First-principles data

Task: estimate the HSE result for the Se–vacancy pair in diamond cubic silicon (charge -1, spin 1/2, about Cs symmetry, nucleus: Si with 4 Si at 2.36 Å, 4.05 Å from the atom with the most spin, mean of 2 alike) (remark: sensitive to the k-mesh; rough, as it's sensitive to the k-mesh; the isotropic part lacks core polarization).
Answer: ²⁹Si a_iso -15.9 MHz and axial component b of the ²⁹Si hyperfine tensor (A∥ = a + 2b) -2.11 MHz

Task: estimate the DD-PBE0 on HSE06 geometries result for Co on Si's site in 4H-SiC in P63mc (4H polytype, charge -2, spin 3/2, on the hexagonal site of Si, about C3v symmetry, nucleus: Si with 4 C at 1.82 to 1.91 Å, 3.07 Å from the atom with the most spin, mean of 6 alike) (remark: the isotropic part lacks core polarization).
Answer: ²⁹Si a_iso -3.06 MHz and axial component b of the ²⁹Si hyperfine tensor (A∥ = a + 2b) -0.36 MHz